Computed values

With DD-PBE0 on HSE06 geometries, we obtain for a B–N defect pair (B_Ga–Nᵢ) in alpha-gallium nitride (charge 0, spin 1/2, about Cs symmetry, nucleus: Ga with 4 N at 1.91 to 1.95 Å, 3.64 Å from the atom with the most spin, mean of 2 alike) a CQ(⁶⁹Ga) of -10.5 MHz and a net spin within the atom's Voronoi cell of 0.001 electrons.